{"formula": "Pb2ZnBeSb3P", "sg": "P1, #1", "xc": "r2SCAN+SOC", "remark": "doubtful: it includes the strain energy of another functional's geometry", "formation energy [eV/atom]": 0.01}
{"formula": "ordered AlP0.75As0.25", "sg": "I-42m, #121", "xc": "LDA", "formation energy [eV/atom]": -0.57}
{"formula": "Ni7Co", "sg": "Fm-3m, #225", "xc": "PBEsol", "formation energy [eV/atom]": 0.01}
{"formula": "Y4Se3SCl4", "sg": "Fmm2, #42", "xc": "r2SCAN+D3(BJ)", "formation energy [eV/atom]": -2.47}
{"formula": "Al2GaTi", "sg": "I4/mmm, #139", "xc": "LDA", "formation energy [eV/atom]": -0.45}
{"formula": "SnHgCs2S4", "sg": "C2, #5", "xc": "LAK", "remark": "doubtful: it includes the strain energy of another functional's geometry", "formation energy [eV/atom]": -0.92}
{"formula": "Cd4SeTe3", "sg": "Pm", "xc": "PBEsol", "formation energy [eV/atom]": -0.41}
{"formula": "Cu4Rh", "sg": "I4/mmm, #139", "xc": "PBEsol", "formation energy [eV/atom]": 0.06}
{"formula": "OsSi2", "sg": "Fm-3m, #225", "xc": "HSE06", "formation energy [eV/atom]": -0.11, "experiment": "OsSi2 (Cmce): formation enthalpy -114.7 kJ/mol"}
{"formula": "Na2AlGaSe4", "sg": "I-42m", "xc": "WC", "formation energy [eV/atom]": -0.93}
{"formula": "CuAl2-type In2Cu", "sg": "I4/mcm", "xc": "vdW-DF-C09", "formation energy [eV/atom]": 0.01}
{"formula": "Ag2MgSiSe2S2", "sg": "Pc, #7", "xc": "WC", "remark": "doubtful: it includes the strain energy of another functional's geometry", "formation energy [eV/atom]": -0.57}
{"formula": "Ti2ZrSi2", "sg": "P4/mbm, #127", "xc": "PET-OMAD-S (machine-learned potential)", "formation energy [eV/atom]": -0.83}
{"formula": "PdMg3Ca2", "sg": "R-3m, #166", "xc": "HSE06", "remark": "doubtful: it includes the strain energy of another functional's geometry", "formation energy [eV/atom]": -0.32}
{"formula": "HgPbSe2", "sg": "P3m1, #156", "xc": "SOGGA11", "formation energy [eV/atom]": -0.31}
{"formula": "TaTi7C4", "sg": "R3m, #160", "xc": "optB88-vdW", "formation energy [eV/atom]": -0.71}
{"formula": "K3In2Br5", "sg": "I4/mmm", "xc": "TPSS", "remark": "doubtful: it includes the strain energy of another functional's geometry", "formation energy [eV/atom]": -1.38}
{"formula": "HfZrZnGa", "sg": "I-4m2", "xc": "RPA@r2SCAN", "formation energy [eV/atom]": -0.36}
{"formula": "ordered Mg0.5Zn0.5SiSb1.5P0.5", "sg": "P1, #1", "xc": "HSE06", "formation energy [eV/atom]": -0.13}
{"formula": "ordered Cs0.25K0.25Rb0.5MgAs", "sg": "I4mm, #107", "xc": "AM05", "formation energy [eV/atom]": -0.62}
{"formula": "Nb2BC", "sg": "Amm2, #38", "xc": "r²SCAN", "formation energy [eV/atom]": -0.40}
{"formula": "Pt8IrCo3", "sg": "C2/m, #12", "xc": "PBEsol", "formation energy [eV/atom]": -0.02}
{"formula": "AlAg2Sc3", "sg": "P-3m1, #164", "xc": "HSE06", "remark": "doubtful: it includes the strain energy of another functional's geometry", "formation energy [eV/atom]": -0.37}
{"formula": "RbIF2", "sg": "P63/mmc", "xc": "PBEsol", "formation energy [eV/atom]": -1.95}